{"formula": "Cd2Zn2STe3", "sg": "Pm", "xc": "DFT-r2SCAN", "lowest optical phonon frequency at Γ (imaginary shown as negative) [1/cm]": 24.79}
{"formula": "Sc4Ba3O9", "sg": "R-3", "xc": "evGW@r²SCAN", "calculated minimum direct band gap [eV]": 6.029}
{"formula": "SnZrBa2N4", "sg": "I-4", "xc": "PET-OMAD-S (machine-learned potential)", "bulk modulus B [GPa]": 76}
{"formula": "InAuTe2", "sg": "P1", "case": "biaxial ε∥ = -1.6%, (001) plane", "xc": "MS0", "cell volume per atom [Å³ per atom]": 32}
{"formula": "SnCd4Te5", "sg": "Imm2", "xc": "DFT-PBEsol", "lowest optical phonon frequency at Γ (imaginary shown as negative) [1/cm]": 12.55}
{"formula": "Au2N2C2SO", "sg": "Pm", "case": "+2% biaxial strain in the (001) plane", "xc": "rVV10", "remark": "without LO-TO splitting", "highest phonon wavenumber at q = 0 (without LO–TO splitting) [1/cm]": 2160}
{"formula": "CuZr3Mg2", "sg": "P4/mmm", "xc": "r²SCAN+SOC", "remark": "doubtful: it includes the strain energy of another functional's geometry", "ΔEf [eV atom⁻¹]": 0.0}
{"formula": "NbCrCo", "sg": "Imma", "case": "at 6 GPa", "xc": "DFT-PBEsol", "cell volume per atom [Å³ per atom]": 13}
{"formula": "Na2Cs2SeTe", "sg": "P4mm", "xc": "SevenNet-0 (machine-learned potential)", "cell volume per atom [Å³ per atom]": 38}
{"formula": "ZrCaGeO5", "sg": "P-1", "xc": "DFT-HSE06", "calculated band gap Eg [eV]": 5.7}
{"formula": "InAlHg4Sr2Si2", "sg": "C2", "xc": "DFT-r2SCAN", "mass per unit volume [g/cc]": 8.130, "⟨dNN⟩ [Å]": 2.788, "unit-cell edge length a [Å]": 6.396, "lattice constant b [Å]": 11.70, "length of lattice vector c [Å]": 6.424, "interaxial angle β in the conventional cell [degrees]": 92.44}
{"formula": "dicalcium cuprate", "sg": "Immm", "case": "biaxial ε∥ = -2%, (100) plane", "xc": "CHGNet 0.3.0 (machine-learned potential)", "E_strain [meV per atom]": 8.858, "half-trace of the in-plane stress tensor (compression negative) [GPa]": -5.642}
{"formula": "Ta2HfS4Se2", "sg": "P-3m1", "xc": "rVV10", "remark": "without LO-TO splitting", "highest phonon wavenumber at q = 0 (without LO–TO splitting) [1/cm]": 338}
{"formula": "Rb2LiYI6", "sg": "Fm-3m", "xc": "DFT-HSE06", "calculated minimum direct band gap [eV]": 4.031}
{"formula": "AgSnSb", "sg": "P4/nmm", "xc": "PBEsol+D3(BJ)", "average DOS within approximately ±0.2 eV of the Fermi level [states/eV per atom]": 0.350}
{"formula": "Zn2HfO4", "sg": "C2/m", "xc": "r²SCAN+D3(BJ)-ATM", "cell volume per atom [Å³ per atom]": 13}
{"formula": "SrBeSbH", "sg": "P3m1", "case": "-3% uniaxial strain along [0001]", "xc": "DD-PBE0", "calculated band gap Eg [eV]": 2.0}
{"formula": "AlGaIn2Se4", "sg": "C2", "xc": "DFT-PBEsol", "ΔEf [eV atom⁻¹]": -0.5}
{"formula": "In3Pd2", "sg": "P-3m1", "case": "biaxial ε∥ = -2.4%, (0001) plane", "xc": "DFT-PBEsol", "remark": "doubtful: the k-mesh, or the interpolation on it, may be too coarse; without LO-TO splitting", "highest phonon wavenumber at q = 0 (without LO–TO splitting) [1/cm]": 196}
{"formula": "Zn2AgMo", "sg": "P4/mmm", "xc": "RPA@r²SCAN", "ΔEf [eV atom⁻¹]": 0.0}
{"formula": "V3S2Se3Te", "sg": "Cm", "xc": "r²SCAN+D3(BJ)", "cell volume per atom [Å³ per atom]": 20}
{"formula": "ordered HgS0.5Se0.5", "sg": "Pmm2", "xc": "Stillinger-Weber (force field)", "cell volume per atom [Å³ per atom]": 27}
{"formula": "Cs2Ag2SeTe", "sg": "P4mm", "case": "on the lattice of Cs2Na2SeTe", "xc": "DFT-PBEsol", "remark": "doubtful", "⟨ε∞⟩": 6.799, "directionally averaged long-wavelength refractive index": 2.607}
{"formula": "AuCsS", "sg": "Cmcm", "xc": "PBEsol+D3(BJ)", "lowest optical phonon frequency at Γ (imaginary shown as negative) [1/cm]": 26.83, "⟨ε∞⟩": 5.076, "directionally averaged long-wavelength refractive index": 2.253}